{"compound": "one added water molecule (whole or as two hydroxyls) in amorphous In-Zn oxide (In:Zn = 5:1)", "system": "mean over sites beside voids, Fermi level at the conduction band minimum, against water vapour", "method": "HSE06 (relaxed in HSE06)", "remark": "a learned potential made the glass; not checked against measurements, and a related check on crystals missed; without dispersion", "formation energy (charge 0, as two hydroxyls) [eV]": -1.17, "formation energy (charge 0, as a whole molecule) [eV]": -0.45}
{"compound": "baddeleyite-type HfO2", "system": "La-on-Hf substitution (La(Hf)), net spin 1 μB at charge 0 and 0 μB at charge -1", "method": "DD-r²SCAN + one-dimensional multiphonon theory with HSE06 coupling", "remark": "the host also self-traps holes; from an extrapolated curve; near or past the s-wave limit, so it only shows fast capture; such values missed their lab check badly, and real capture can be far faster", "direct MPE hole capture cross section at room temperature (initial charge -1) [cm²]": 1.6e-13}
{"compound": "(33-65) symmetric tilt grain boundary about the [1-100] axis in hcp Ru", "method": "r2SCAN", "remark": "this method missed its lab check", "grain boundary energy [J m⁻²]": 1.898, "ΔV/A [angstrom]": 0.26}
{"compound": "single hydrogen atom at an oxygen vacancy site in amorphous In-Ga-Zn oxide, cation ratio In:Ga:Zn = 2:3:1", "system": "mean over sites", "method": "HSE06", "remark": "a learned potential made the glass; not checked against measurements; the RPA puts such levels lower in energy; some of its traps are shallow in r2SCAN, and may ionise in a larger cell", "(1+/1-) thermodynamic transition level below the conduction band edge [eV]": -0.59, "CTL (+1/-1) depth from the CBM, including any downhill hop at each charge [eV]": -0.67}
{"compound": "gas-phase reaction BH2(SiH3) → BH2 + SiH3", "method": "a collision-limit estimate on PBE0-D3(BJ)", "remark": "not checked against measurements", "upper-limit estimate of log10(k_∞ / s⁻¹) at T = 200 °C": -21.2, "upper-limit estimate of log10(k_∞ / s⁻¹) at T = 300 °C": -14.5, "upper-limit estimate of log10(k_∞ / s⁻¹) at T = 400 °C": -9.8}
{"compound": "Sr-substituted polar orthorhombic HfO2 with Sr on 3.12% of cation sites and 1.56% of the O sites vacant to compensate it", "system": "(111) film at +2% biaxial strain, one quasi-random Hf31SrO63 cell, uniform polarization reversal with the polar and spacer layers swapping roles", "method": "LDA", "remark": "not checked against measurements; another path to the same state is lower", "energy barrier for polarization reversal [meV per formula unit]": 77.2}
{"compound": "the gas-phase reaction Rh2Cl6 → 2 RhCl3", "method": "CCSD(T)//PBE0-D3(BJ)", "remark": "not checked against measurements; a ground state's spin is unsure", "ΔH_d at 298 K (dissociation) [kJ mol⁻¹]": 196.4}
{"compound": "SrNi2Al9", "space_group": "P6/mmm, no. 191", "system": "r2SCAN structure", "method": "r2SCAN", "⟨v_F⟩ [×10⁵ m/s]": 6.86}
{"compound": "Ti(C6H6)2/purge/SiH2Cl2/purge sequence for thermal TiSi2 ALD on C54-TiSi2(111) with Si termination", "system": "doses: 10 Pa for 2 s then 100 Pa for 10 s, with 5 s purges", "method": "a mean-field microkinetic model on r²SCAN+rVV10//rev-vdW-DF2 (worse than guessing on published processes)", "remark": "this model missed its lab check; the model has no sink for the precursor's carbon, so any that stays limits growth; saturation is unsure, as dense layers rebuild the surface; no growth of TiSi2, with solid SiC favoured; that may be false, as this functional puts deposition too far uphill; not yet steady", "net Si gain per ALD cycle at a substrate temperature of 200 °C [atoms/nm²]": 0.023, "net Ti gain per ALD cycle at a substrate temperature of 200 °C [atoms/nm²]": 0.012}
{"compound": "wurtzite GaN", "space_group": "P63mc", "system": "Mg on Ga's site, charge -1, no free-carrier scattering, 1e20 defects/cm³, 300 K, relaxation-time approximation", "method": "PBEsol (partly with r²SCAN force constants) + T-matrix and Boltzmann transport", "remark": "the same calculation in r2SCAN missed its lab check on dopants that give free carriers; the defect's scattering is probably a little low", "phonon frequency at 50% thermal conductivity accumulation [THz]": 2.5, "phonon MFP at 50% thermal conductivity accumulation [nm]": 600}
{"compound": "oxygen vacancy (V_O) in amorphous gallium zinc oxide with Ga:Zn = 1:1", "system": "mean over sites", "method": "DD-PBE0", "remark": "a learned potential made the glass; not checked against measurements", "lowest vacancy hopping barrier for a single hop in the +2 charge state [eV]": 0.80}
{"compound": "gas-phase dissociative electron attachment e⁻ + O2 → O⁻ + O", "system": "parent molecule: oxygen", "method": "r²SCAN-D4//ωB97X-D3(BJ)", "remark": "not checked against measurements", "thermodynamic threshold energy at 0 K [eV]": 4.01}
{"compound": "isolated Sr adatom on free-standing graphene containing a Stone-Wales defect", "method": "r²SCAN+rVV10", "remark": "this method missed its lab check", "E_sheet + E_free atom − E_sheet+atom at the most stable site [eV]": 2.40, "transition-state energy relative to the isolated atom, for passage through the sheet [eV]": 8.03, "energy at the most stable site relative to bulk Sr [eV]": -0.42, "energy relative to bulk Sr at the transition state for passing through [eV]": 10.01, "energy relative to an adatom on the pristine sheet at its deepest site [eV]": -1.14, "energy change from an adatom on the pristine sheet to the transition state for crossing the sheet [eV]": 9.29}
{"compound": "Si(001) surface with a 2×1 surface unit cell and H termination", "system": "reaction Si3H8(g) + H* → Si2H5* + SiH4(g) (exchange with a surface group; the molecule's Si atom gives one of its own H atoms to the leaving group, and takes the surface's) at a surface Ge atom next to Ge, 2.36 nm² cell", "method": "r²SCAN+rVV10", "ZPE shift of the forward reaction barrier, from the adsorbed state [eV]": -0.04, "zero-point correction to E_TS, with the separated reactants as the zero of energy [eV]": -0.01, "change in the pre-reaction adsorption energy on including ZPE [eV]": 0.04, "ZPE contribution to the overall reaction energy, with reactants and products both at infinite separation [eV]": 0.00}
{"compound": "bare beta-Si3N4 (0001)", "system": "band of the antisymmetric Si-N stretch of N bonded to Hf and two Si (3 modes per cell) at the reacting site after the step HfCl4 → HfCl3* + Cl*, 1.5 nm² cell", "method": "HSE06-D3(BJ)", "remark": "the product may have lower forms", "average interatomic distance in the bonds that stretch [angstrom]": 1.716}
{"compound": "6-cation-layer unsupported (112) slab of anatase TiO2 (space group I41/amd)", "system": "with 4 H2O taken up on each face per 29 Å² cell", "method": "PBEsol on r²SCAN+rVV10 geometries", "remark": "the same calculation in r2SCAN+rVV10 missed its lab check", "surface energy γ (mean of both faces, relative to the crystal and free H2O at 0 K) [J m⁻²]": -1.0, "adsorption energy per H2O relative to the bare film (negative if favorable) [eV]": -0.864}
{"compound": "amorphous phase of In-Ga-Zn-O with 1:2:1 cation stoichiometry", "system": "In atom (with a share of the trapped electrons; neighbours O at 2.15, 2.17 and 2.18 Å; H at 2.43 Å; nearest metal Ga at 2.68 Å; 1.63 Å from the defect) at an O vacancy holding one H (charge -1; as H on metal; the missing O was bonded to 1 In and 2 Ga; nearest metals In at 1.6 Å, Ga at 1.7 Å, Ga at 2.0 Å, Zn at 3.4 Å and In at 3.8 Å)", "method": "LAK on r²SCAN geometries", "remark": "such values missed their lab check, which had only other elements; a learned potential made the glass; metals trap two of the electrons, and in HSE06 such forms are almost never as stable as charge +1", "quadrupole coupling constant C_Q of ¹¹⁵In [MHz]": -393, "quadrupolar asymmetry": 0.45}
{"compound": "the reaction Rh(cyclo[C(CH2)CHCHCHCH])(chd)* → Rh(chd)* + cyclo[C(CH2)CHCHCHCH]* on Rh(111)", "system": "chd: 1,3-cyclohexadiene", "method": "harmonic transition-state theory on r²SCAN+rVV10//rev-vdW-DF2", "remark": "the same calculation in rev-vdW-DF2 missed its lab check on barriers; no saddle, as the path falls straight to the products; the slab's lower magnetic state isn't used", "200 °C forward rate constant, log10(k/s⁻¹)": 10.8, "300 °C forward rate constant, log10(k/s⁻¹)": 11.1, "400 °C forward rate constant, log10(k/s⁻¹)": 11.4, "common logarithm of the rate constant of the back reaction in s⁻¹ per site, at 300 °C and unit coverages": 8.3}
{"compound": "reaction Mo((CH3)3CN)2Cl2(g) + 3/5 N2O(g) → Mo(s) + 8/5 CH3C(CH3)NH(g) + 8/5 CH3CN(g) + 3/10 O2(g) + 2 HCl(g)", "method": "RPBE//rev-vdW-DF2", "remark": "this method missed its lab check, putting depositions too far uphill", "electronic energy of reaction [eV]": 3.11, "ΔG_rxn (200 °C, each gas at 1 bar) [eV]": -0.25, "ΔG_rxn (300 °C, each gas at 1 bar) [eV]": -0.87, "ΔG_rxn (400 °C, each gas at 1 bar) [eV]": -1.48}
{"compound": "splitting of a free SnBr2I molecule into neutral SnBrI and Br fragments", "method": "B2GP-PLYP-D3(BJ)//ωB97X-D3(BJ)", "remark": "not checked against measurements", "bond strength (BDE, 0 K) [eV]": 1.48}
{"compound": "Sn_4 on the (101) face of α-cristobalite SiO2, single silanol number 4.9 OH/nm²", "system": "lowest form found, unreacted with the surface", "method": "r²SCAN+rVV10", "remark": "this method missed its lab check; may include a change of the surface itself", "energy required to detach a single atom from the cluster onto the bare surface as an isolated adatom [eV]": 3.08}
{"compound": "AlCpI2 adsorbed on Al/Ir-terminated IrAl(110)", "method": "rev-vdW-DF2", "remark": "some starts fell apart, so it may be short-lived", "aluminum–carbon bond length in the adsorbate [angstrom]": 2.12, "max. Al-I bond length (adsorbate) [angstrom]": 2.75}
{"compound": "gas-phase unimolecular decomposition of the GeFCl2 cation to GeCl2 + F⁺", "method": "ωB97M-V//ωB97X-D3(BJ)", "remark": "not checked against measurements", "fragmentation energy at 0 K [eV]": 11.66}
{"compound": "isolated neutral Cu–As diatomic system", "system": "lowest electronic state found, relative to the separate atoms", "method": "scalar-relativistic LDA", "remark": "not checked against measurements", "interaction potential at an internuclear distance of 1.2 Å [eV]": 34.26, "interaction potential at an internuclear distance of 1.3 Å [eV]": 20.05, "interaction potential at an internuclear distance of 1.4 Å [eV]": 11.14, "interaction potential at an internuclear distance of 1.5 Å [eV]": 5.481, "interaction potential at an internuclear distance of 1.6 Å [eV]": 1.896, "interaction potential at an internuclear distance of 1.8 Å [eV]": -1.708}
{"compound": "post-reactive complex for Al(C2H5)3 + SiH2Cl2 → Al(C2H5)2Cl + SiH2ClCH2CH3 (ligand exchange, gas phase)", "system": "singlet", "method": "ωB97X-D3(BJ)", "relative entropy at 298 K and 1 bar (vs. separated reactants) [J/(mol K)]": -169.6, "bond length d_Al–Cl of the additional bond between the two reacting species [angstrom]": 2.53, "bond order (Mayer) of the additional Al···Cl bonding interaction between the reactants": 0.34, "Hirshfeld charge of the first reactant fragment [e]": 0.00}
{"compound": "amorphous phase of In-Ga-Zn-O with 3:2:1 cation stoichiometry", "system": "In atom (neighbours O at 2.14, 2.14, 2.19, 2.20 and 2.31 Å; H at 1.86 Å; nearest metal Ga at 3.01 Å; 1.86 Å from the defect) at an O vacancy holding one H (charge +1; as H on metal; the missing O was bonded to 3 In and 1 Ga; nearest metals Ga at 2.1 Å, In at 2.2 Å, In at 2.3 Å, In at 2.6 Å and Zn at 3.6 Å)", "method": "HSE06 on r²SCAN geometries", "remark": "such values missed their lab check, which had only other elements; a learned potential made the glass", "quadrupole coupling constant C_Q of ¹¹⁵In [MHz]": 197, "quadrupolar asymmetry": 0.50}
{"compound": "C2H6 on Si(100)-(2×1) with each dimer atom capped by a single Cl", "system": "coverage 0.85 per nm², intact", "method": "rev-vdW-DF2//r²SCAN+rVV10", "remark": "not checked against measurements", "adsorbate binding energy E_b (more negative = stronger binding) [eV]": -0.15}
{"compound": "gaseous ZrFCl", "system": "name: chlorofluorozirconium", "method": "CCSD(T)//ωB97X-D3(BJ)", "remark": "not checked against measurements", "IP_ad [eV]": 7.23, "EA_v [eV]": 1.30}
{"compound": "dissociative electron capture by gaseous MnBr(CO)5 to form the MnBr(CO)4⁻ anion and neutral CO", "method": "B2GP-PLYP-D3(BJ)//ωB97X-D3(BJ)", "remark": "not checked against measurements; spin-contaminated", "thermodynamic threshold energy at 0 K [eV]": -0.64}
{"compound": "Cu", "space_group": "Fm-3m, no. 225", "system": "freestanding 1.86-nm-thick (111)-oriented thin film, 9 atomic layers, 300 K, current along [10-1]", "method": "PBEsol on rescaled r²SCAN geometries", "remark": "not checked against measurements", "width-normalized ballistic conductance [G₀/nm]": 28.6, "Sharvin conductance per unit area [×10¹⁵ S/m²]": 1.20, "ballistic conductance per unit area normalised by its bulk value": 1.01, "conductivity ratio σ/σ_bulk assuming equal, constant relaxation times": 0.950}
{"compound": "TiN(111), with a full layer of O in the places of the next N, and H on one O in three", "system": "surface Ti atom (bonded to 3 O, and to O and C of the adsorbate; 0.7 Å above the adsorbate-free surface's top heavy atom) beside intact adsorbed hexafluoroacetylacetone (enol), coverage 1.08 per nm²", "method": "r²SCAN ΔSCF on r²SCAN+rVV10 geometries", "remark": "its lab check passed, but had no case like this; an idealized termination; a bond of the surface opens", "XPS chemical shift of Ti 2p3/2 from the substrate component [eV]": 0.82, "Ti 2p3/2 initial-state shift vs. the substrate line [eV]": 0.41, "final-state (screening) contribution to the Ti 2p3/2 binding energy shift from the substrate line [eV]": 0.41}
{"compound": "amorphous InGaZnO4 with 6.9 OH per nm²", "system": "surface Zn atom (bonded to 4 O; 1.1 Å below the adsorbate-free surface's top heavy atom) beside intact adsorbed WF6, coverage 0.86 per nm²", "method": "HSE06 ΔSCF on r²SCAN+rVV10 geometries", "remark": "its lab check passed, but had no case like this; one small patch, and a learned potential made the glass; the surface is metastable, as it has a lower form; a bond of the surface opens", "XPS chemical shift of Zn 2p3/2 from the substrate component [eV]": 1.12}